Task: estimate the PBE+D3(BJ) result for W2SSe3 [No. 187] (P-6m2 ordering, 20% unlike pairs).
Answer: formation energy -0.6 eV/atom

Q: What does PET-MAD-S 1.6 (machine-learned potential) give for CaZn2PSb [No. 47]?
A: The shear modulus (Hill average) is 26.95 GPa, the Young's modulus (Hill average) is 69.73 GPa, the Poisson's ratio (Hill average) is 0.294, the longitudinal speed of sound in a polycrystal is 4.414 km/s, the transverse speed of sound in a polycrystal is 2.385 km/s and the elastic Debye temperature is 280.0 K.

Task: estimate the PET-OMAD-S (machine-learned potential) result for SnGeS2 [No. 123].
Answer: formation energy -0.3 eV/atom

Task: estimate the GGA-PBEsol result for InAuSb2 (indium gold antimonide) [No. 115].
Answer: volume 31 Å³/atom

Q: What does HSE06@PBE give for GeSiO4 [P-421m]?
A: The theoretical band gap is 4.5 eV.

Q: What does GGA-PBE give for Ge2ZrTiO6 [No. 107] (remark: doubtful: it includes the strain energy of another functional's geometry)?
A: The formation energy is -2.2 eV/atom.

Task: estimate the HSE result for a 2D form of Cd2SSe.
Answer: theoretical band gap 1.0 eV

Q: What does LDA (VWN) give for copper indium ditelluride (CuInTe2) [No. 12] (-1% (100) biaxial strain)?
A: The density of states within about 0.2 eV of the Fermi level is 0.650 states/eV per atom and the mean Fermi velocity is 5.888 10⁵ m/s.